| Compound | System | Method | Remark | Sn 3d5/2 BE shift referenced to Sn bonded to 4 N in the free tetrakis(dimethylamino)tin molecule [eV] | Initial-state part of the Sn 3d5/2 shift (relative to Sn bonded to 4 N in gaseous Sn(NMe2)4) [eV] | Final-state (screening) part of the Sn 3d5/2 shift (relative to Sn bonded to 4 N in gaseous Sn(NMe2)4) [eV] |
|---|---|---|---|---|---|---|
| OH-terminated amorphous InGaZnO4 (6.9 OH nm⁻²) | Sn atom (in C4H13N2OSn; bonded to O and 2 N, and to 3 O of the surface) of the adsorbed product of the step O-Sn(NMe2)3* + H2O → O-Sn(NMe2)2(OH)* + HNMe2 (earlier: Sn(NMe2)4 binds at O-H and loses NMe2 as HNMe2), coverage 0.86 per nm² | r2SCAN ΔSCF on r2SCAN+rVV10 geometries | not checked against measurements; one small patch, and a learned potential made the glass; the surface is metastable, as it has a lower form; the product may have lower forms | -0.70 | 0.10 | -0.80 |